Calculated properties

orthorhombic In2Te in Cmcm, #63, +2% biaxial strain in the (100) plane, other dimensions held | GGA-PBEsol | average DOS within approximately ±0.2 eV of the Fermi level 0.415 states/eV per atom | E_strain 5.033 meV per atom | average in-plane normal stress (+ tensile, − compressive) 1.317 GPa
orthorhombic Al4PdNiRu4 in Amm2, #38, -0.5% uniaxial strain along [001] | HSE | average DOS within approximately ±0.2 eV of the Fermi level 0.678 states/eV per atom | E_strain 0.224 meV per atom | uniaxial stress σ (positive in tension) -1.021 GPa